Calculated properties

* Li4SrAs2 (R-3m), (11-20) surface, 4.4 Å film: SCAN (remark: doubtful: it includes the strain energy of another functional's geometry) surface energy per unit area 0.7 J/m²
* ScInZnSe3 (Cmcm), (110) surface, 7.5 Å film: PET-OMat-S (machine-learned potential) surface energy per unit area 0.3 J/m²
* Cd2 Cu1 Ga1 S4 (Cm), (010) facet, 7.8 Å film: DFT-PBEsol surface energy per unit area 0.3 J/m²
* NbRu3 (I4/mmm), (100) surface, 5.8 Å film: DFT-PBEsol surface energy per unit area 3.1 J/m²
* YZrP2 (R-3m), (10-10) surface, 7.7 Å film: r²SCAN+D3(BJ) surface energy per unit area 2.3 J/m²
* Ac1 Cs1 Te2 (R3̄m), (112̄0) facet, 4.8 Å film: r²SCAN+D4+SOC (remark: doubtful: it includes the strain energy of another functional's geometry) surface energy per unit area 0.4 J/m²
* La1 Pt2 Y1 (Amm2), (110) facet, 10.2 Å film: MS-B86bl (remark: doubtful: it includes the strain energy of another functional's geometry) surface energy per unit area 0.9 J/m²
* Bi2 O1 Sr3 (Cmcm), (110) facet, 3.8 Å film: SevenNet-0 (machine-learned potential) surface energy per unit area 0.5 J/m²
* Cd4 Hg1 S4 Se1 (Imm2), (100) facet, 8.3 Å film: optB88-vdW (remark: doubtful: it includes the strain energy of another functional's geometry) surface energy per unit area 0.5 J/m²
* Ni2 Si1 Sr1 (Pmmn), (100) facet, 6.0 Å film: DFT (LDA) (remark: doubtful: it includes the strain energy of another functional's geometry) surface energy per unit area 1.5 J/m²
* C4 Nb1 Ta4 (I4/m), (001) facet, 8.9 Å film: DFT (LDA) (remark: doubtful: it includes the strain energy of another functional's geometry) surface energy per unit area 2.4 J/m²
* In1 Pd3 (P6₃/mmc), (0001) facet, 9.1 Å film: DFT-r2SCAN surface energy per unit area 1.3 J/m²
* orthorhombic BeSiN₂ (Pna2₁), (010) facet, 11.5 Å film: DFT-r2SCAN surface energy per unit area 2.6 J/m²
* C4 Hf2 Ta1 V1 (R3̄m), (112̄0) facet, 4.7 Å film: DFT-PBEsol surface energy per unit area 3.7 J/m²
* BaTlAs (P3m1), (11-20) surface, 9.2 Å film: optB88-vdW (remark: doubtful: it includes the strain energy of another functional's geometry) surface energy per unit area 0.5 J/m²
* Sn2 Sr1 Te3 (P3̄m1), (112̄0) facet, 6.8 Å film: DFT-PBEsol surface energy per unit area 0.5 J/m²
* Ba2 Mg6 Sn3 (P6̄2m), (101̄0) facet, 7.6 Å film: DFT-HSE06 (remark: doubtful: it includes the strain energy of another functional's geometry) surface energy per unit area 0.6 J/m²
* In3 Rh7 (C2/m), (100) facet, 13.7 Å film: DFT-r2SCAN surface energy per unit area 1.6 J/m²
* Au3 Ge1 La1 (Cm), (010) facet, 13.0 Å film: PET-OMat-S (machine-learned potential) surface energy per unit area 0.8 J/m²
* V2CGe (R3m), (11-20) surface, 5.9 Å film: DFT-r2SCAN (remark: doubtful: the cells may be in different spin or electronic states, so their differences needn't come from the stated change) surface energy per unit area 2.5 J/m²
* Ta5Ru6Cu (Immm), (001) surface, 19.7 Å film: rev-vdW-DF2 (remark: doubtful: it includes the strain energy of another functional's geometry) surface energy per unit area 2.7 J/m²
* As4 Ca3 Zn2 (C2/m), (010) facet, 8.2 Å film: DFT-r2SCAN surface energy per unit area 0.9 J/m²
* As2 Co1 Cr1 (Pmn2₁), (010) facet, 10.7 Å film: DFT-r2SCAN (remark: doubtful: it includes the strain energy of another functional's geometry) surface energy per unit area 1.5 J/m²
* Ca6S5 (C2/m), (010) surface, 11.9 Å film: HISS (remark: doubtful: it includes the strain energy of another functional's geometry) surface energy per unit area 1.0 J/m²
* In1 Sb1 Sn2 (I4̄2d), (110) facet, 7.0 Å film: DFT (LDA) (remark: doubtful: it includes the strain energy of another functional's geometry) surface energy per unit area 0.6 J/m²
* B4 Pr1 (P4/mbm), (100) facet, 3.6 Å film: DFT-PBEsol surface energy per unit area 2.3 J/m²
* scheelite LuNbO₄ (I4₁/a), (001) facet, 8.1 Å film: DFT-PBEsol surface energy per unit area 0.9 J/m²
* Bi1 Ca1 Rh1 (Pnma), (100) facet, 7.3 Å film: PET-OMat-S (machine-learned potential) surface energy per unit area 0.6 J/m²
* In1 Pt5 (C2/m), (100) facet, 9.2 Å film: vdW-DF-cx (remark: doubtful: it includes the strain energy of another functional's geometry) surface energy per unit area 1.8 J/m²
* Cl6 K1 Mg1 Sb1 (P312), (112̄0) facet, 13.4 Å film: DFT-PBEsol surface energy per unit area 0.2 J/m²
* ZnSe (Pmmn), (010) surface, 12.3 Å film: DFT-PBEsol surface energy per unit area 0.2 J/m²; vs measured: ZnSe (F-43m): surface energy = 0.6 J/m² ((110) face, fracture energy, fracture experiments)
* Ge2Bi2Se5 (Cm), (010) surface, 8.6 Å film: DFT-HSE06 (remark: doubtful: it includes the strain energy of another functional's geometry) surface energy per unit area 0.2 J/m²